Calculated properties

La2Al2Se in R-3m was studied in r2SCAN+rVV10, where its bulk resistivity times mean free path along the axis where the product is largest equals 31.0 ×10⁻¹⁶ Ω m².